DFT results

Task: estimate the r2SCAN with spin–orbit coupling result for CsTlIBr (space group R3m).
Answer: spin-orbit-induced spin splitting in the valence band 84 meV, valence-band spin-splitting strength αv 0.48 eV Å and CB spin splitting 0.00 meV

Q: What does r2SCAN with spin–orbit coupling give for SnPbMg2K4 (space group #38)?
A: The spin-orbit-induced spin splitting in the valence band is 9 meV, the valence-band spin-splitting strength αv is 0.24 eV Å, the CB spin splitting is 0.00 meV and the spin-splitting parameter α of the conduction band is 0.32 eV Å.

Task: estimate the r2SCAN with spin–orbit coupling result for RhCuCaF6 (space group #102).
Answer: spin-orbit-induced spin splitting in the valence band 8 meV, valence-band spin-splitting strength αv 0.07 eV Å and CB spin splitting 0.00 meV

Task: estimate the r2SCAN with spin–orbit coupling result for CsI4 (space group P21/c).
Answer: spin-orbit-induced spin splitting in the valence band 0.00 meV, valence-band spin-splitting strength αv 0.00 eV Å, CB spin splitting 0.00 meV and spin-splitting parameter α of the conduction band 0.00 eV Å

Q: What does r2SCAN with spin–orbit coupling give for NH4LaS2O8 (space group #11)?
A: The spin-orbit-induced spin splitting in the valence band is 0.00 meV, the valence-band spin-splitting strength αv is 0.00 eV Å, the CB spin splitting is 0.00 meV and the spin-splitting parameter α of the conduction band is 0.00 eV Å.

Q: What does r2SCAN with spin–orbit coupling give for HgTl3Na3Br8 (space group #166)?
A: The spin-orbit-induced spin splitting in the valence band is 0.00 meV, the valence-band spin-splitting strength αv is 0.00 eV Å, the CB spin splitting is 0.00 meV and the spin-splitting parameter α of the conduction band is 0.00 eV Å.

Task: estimate the r2SCAN with spin–orbit coupling result for Fr2LuInI6 (space group Fm-3m).
Answer: spin-orbit-induced spin splitting in the valence band 0.00 meV, valence-band spin-splitting strength αv 0.00 eV Å, CB spin splitting 0.00 meV and spin-splitting parameter α of the conduction band 0.00 eV Å

Task: estimate the r2SCAN with spin–orbit coupling result for C13H13NO2 (space group #4).
Answer: spin-orbit-induced spin splitting in the valence band 0.00 meV and CB spin splitting 0.00 meV

Q: What does r2SCAN with spin–orbit coupling give for AgKS2O7 (space group #2)?
A: The spin-orbit-induced spin splitting in the valence band is 0.00 meV, the valence-band spin-splitting strength αv is 0.00 eV Å, the CB spin splitting is 0.00 meV and the spin-splitting parameter α of the conduction band is 0.00 eV Å.

Task: estimate the r2SCAN with spin–orbit coupling result for Ca2InRh3O8 (space group R3m).
Answer: spin-orbit-induced spin splitting in the valence band 11 meV, valence-band spin-splitting strength αv 0.12 eV Å, CB spin splitting 0.00 meV and spin-splitting parameter α of the conduction band 0.13 eV Å

Task: estimate the r2SCAN with spin–orbit coupling result for Ag3PS4 (space group #218).
Answer: spin-orbit-induced spin splitting in the valence band 0.00 meV and CB spin splitting 0.00 meV

Task: estimate the r2SCAN with spin–orbit coupling result for AlHgCl4 (space group #2).
Answer: spin-orbit-induced spin splitting in the valence band 0.00 meV, valence-band spin-splitting strength αv 0.00 eV Å, CB spin splitting 0.00 meV and spin-splitting parameter α of the conduction band 0.00 eV Å

Task: estimate the r2SCAN with spin–orbit coupling result for C6H11Cd2Cl5N2O3 (space group P-1).
Answer: spin-orbit-induced spin splitting in the valence band 0.00 meV, valence-band spin-splitting strength αv 0.00 eV Å, CB spin splitting 0.00 meV and spin-splitting parameter α of the conduction band 0.00 eV Å

Task: estimate the r2SCAN with spin–orbit coupling result for 1T-PtS2.
Answer: spin-orbit-induced spin splitting in the valence band 0.00 meV, valence-band spin-splitting strength αv 0.00 eV Å, CB spin splitting 0.00 meV and spin-splitting parameter α of the conduction band 0.00 eV Å

Q: What does r2SCAN with spin–orbit coupling give for C2H7BaO8P (space group P21/c)?
A: The spin-orbit-induced spin splitting in the valence band is 0.00 meV, the valence-band spin-splitting strength αv is 0.00 eV Å, the CB spin splitting is 0.00 meV and the spin-splitting parameter α of the conduction band is 0.00 eV Å.

Q: What does r2SCAN with spin–orbit coupling give for Bi2Ba5O2 (space group #12)?
A: The spin-orbit-induced spin splitting in the valence band is 0.00 meV, the valence-band spin-splitting strength αv is 0.00 eV Å, the CB spin splitting is 0.00 meV and the spin-splitting parameter α of the conduction band is 0.00 eV Å.

Task: estimate the r2SCAN with spin–orbit coupling result for Nb2Li2SeS3 (space group #156).
Answer: spin-orbit-induced spin splitting in the valence band 0.00 meV and CB spin splitting 10 meV

Task: estimate the r2SCAN with spin–orbit coupling result for Ir2TiZrAs2 (space group #6).
Answer: spin-orbit-induced spin splitting in the valence band 0.00 meV, valence-band spin-splitting strength αv 0.06 eV Å and CB spin splitting 0.00 meV

Q: What does r2SCAN with spin–orbit coupling give for C17H15N3S2 (space group #2)?
A: The spin-orbit-induced spin splitting in the valence band is 0.00 meV, the valence-band spin-splitting strength αv is 0.00 eV Å, the CB spin splitting is 0.00 meV and the spin-splitting parameter α of the conduction band is 0.00 eV Å.

Task: estimate the r2SCAN with spin–orbit coupling result for TaLi7O6 (space group #146).
Answer: spin-orbit-induced spin splitting in the valence band 0.00 meV, CB spin splitting 6 meV and spin-splitting parameter α of the conduction band 0.08 eV Å

Q: What does r2SCAN with spin–orbit coupling give for CuAsF6 (space group #12)?
A: The spin-orbit-induced spin splitting in the valence band is 0.00 meV, the valence-band spin-splitting strength αv is 0.00 eV Å, the CB spin splitting is 0.00 meV and the spin-splitting parameter α of the conduction band is 0.00 eV Å.

Task: estimate the r2SCAN with spin–orbit coupling result for SnTlRh3S2 (space group #166).
Answer: spin-orbit-induced spin splitting in the valence band 0.00 meV, valence-band spin-splitting strength αv 0.00 eV Å, CB spin splitting 0.00 meV and spin-splitting parameter α of the conduction band 0.00 eV Å

Q: What does r2SCAN with spin–orbit coupling give for SrAl2SiS6 (space group C2/c)?
A: The spin-orbit-induced spin splitting in the valence band is 0.00 meV, the valence-band spin-splitting strength αv is 0.00 eV Å, the CB spin splitting is 0.00 meV and the spin-splitting parameter α of the conduction band is 0.00 eV Å.

Task: estimate the r2SCAN with spin–orbit coupling result for ScLi2AsSe4 (space group #10).
Answer: spin-orbit-induced spin splitting in the valence band 0.00 meV, valence-band spin-splitting strength αv 0.00 eV Å, CB spin splitting 0.00 meV and spin-splitting parameter α of the conduction band 0.00 eV Å

Task: estimate the r2SCAN with spin–orbit coupling result for LiH3Se2O6 (space group #7).
Answer: spin-orbit-induced spin splitting in the valence band 0.00 meV, CB spin splitting 7 meV and spin-splitting parameter α of the conduction band 0.09 eV Å

Task: estimate the r2SCAN with spin–orbit coupling result for BiYBa2O6 (space group #148).
Answer: spin-orbit-induced spin splitting in the valence band 0.00 meV, valence-band spin-splitting strength αv 0.00 eV Å, CB spin splitting 0.00 meV and spin-splitting parameter α of the conduction band 0.00 eV Å

Q: What does r2SCAN with spin–orbit coupling give for InNaCs2F6 (space group #225)?
A: The spin-orbit-induced spin splitting in the valence band is 0.00 meV, the valence-band spin-splitting strength αv is 0.00 eV Å, the CB spin splitting is 0.00 meV and the spin-splitting parameter α of the conduction band is 0.00 eV Å.

Q: What does r2SCAN with spin–orbit coupling give for GaF3 (space group #227)?
A: The spin-orbit-induced spin splitting in the valence band is 0.00 meV, the valence-band spin-splitting strength αv is 0.00 eV Å, the CB spin splitting is 0.00 meV and the spin-splitting parameter α of the conduction band is 0.00 eV Å.

Q: What does r2SCAN with spin–orbit coupling give for Bi2GaSe4Cl (space group C2/m)?
A: The spin-orbit-induced spin splitting in the valence band is 0.00 meV, the valence-band spin-splitting strength αv is 0.00 eV Å, the CB spin splitting is 0.00 meV and the spin-splitting parameter α of the conduction band is 0.00 eV Å.

Task: estimate the r2SCAN with spin–orbit coupling result for Mg3Sb2 (space group #43).
Answer: spin-orbit-induced spin splitting in the valence band 12 meV and CB spin splitting 0.00 meV

Q: What does r2SCAN with spin–orbit coupling give for Ca2K3SbO6 (space group #12)?
A: The spin-orbit-induced spin splitting in the valence band is 0.00 meV, the valence-band spin-splitting strength αv is 0.00 eV Å, the CB spin splitting is 0.00 meV and the spin-splitting parameter α of the conduction band is 0.00 eV Å.

Task: estimate the r2SCAN with spin–orbit coupling result for C34H24N6O10Zn2 (space group #2).
Answer: spin-orbit-induced spin splitting in the valence band 0.00 meV, valence-band spin-splitting strength αv 0.00 eV Å, CB spin splitting 0.00 meV and spin-splitting parameter α of the conduction band 0.00 eV Å